First-principles data

Q: What does PBEsol ΔSCF on r2SCAN+rVV10 geometries give for an F atom (bonded to Si; one of 2 alike) of intact adsorbed SiF4 on amino-functionalized (001) facet of monoclinic-phase HfO2, carrying 3.8 NH2 bridges and 3.8 OH bridges per nm² (θ = 0.95 nm⁻²) (remark: not checked against measurements; the surface is metastable, as it has a lower form)?
A: The F 1s core-level shift (CLS) from the line of F bound to Si in gas-phase SiF4 is -4.63 eV.